Computed values

Q: What does harmonic transition-state theory on rev-vdW-DF2 give for hydrogenation of the surface acac ligand to Hacac* by H₂O*, leaving OH*, on Ru(101̄1) (Hacac: acetylacetone (enol), acac: acetylacetonate) (remark: this method missed its lab check on barriers; the saddle is mainly another motion than the bond's breaking)?
A: The log10 of the site-normalized forward rate constant in s⁻¹ at unit coverages, 200 °C is 5.9, the log10 of the site-normalized forward rate constant in s⁻¹ at unit coverages, 300 °C is 6.9, the log10 of the site-normalized forward rate constant in s⁻¹ at unit coverages, 400 °C is 7.7 and the log10 of the reverse rate constant in s⁻¹ at 300 °C, per site at unit coverages is 8.6.

Task: estimate the harmonic transition-state theory on optB88-vdW//rev-vdW-DF2 result for the reaction Rh(cod)(Cp)* + O* → Rh(cyclo[CCHCHCHCH])(cod)* + OH* on Rh(111) precovered with 7.6 O per nm² (1.57 nm² cell, cod: 1,5-cyclooctadiene) (remark: the same calculation in rev-vdW-DF2 missed its lab check on clean surfaces' barriers; the layer rearranges into a higher form than its reference, and a lower one may exist; the search may have missed a lower arrangement of the layer; may be too fast, as any rise to the separated fragments isn't counted).
Answer: log10 of the site-normalized forward rate constant in s⁻¹ at unit coverages, 200 °C 8.0, log10 of the site-normalized forward rate constant in s⁻¹ at unit coverages, 300 °C 8.9 and log10 of the site-normalized forward rate constant in s⁻¹ at unit coverages, 400 °C 9.4

Q: What does harmonic transition-state theory on optB88-vdW//rev-vdW-DF2 give for CO* → C* + O* on O-precovered Mo(110) (10.7 O/nm²) (slab area 1.12 × 10⁻¹⁴ cm² per cell) (remark: the same calculation in rev-vdW-DF2 missed its lab check on clean surfaces' barriers; the layer has a lower arrangement that the search missed; the layer rearranges into a higher form than its reference, and a lower one may exist)?
A: The log10(k_f/s⁻¹) at 200 °C is -1.1, the log10(k_f/s⁻¹) at 300 °C is 1.1, the log10(k_f/s⁻¹) at 400 °C is 2.6 and the log10 of the reverse rate constant in s⁻¹ at 300 °C, per site at unit coverages is -8.7.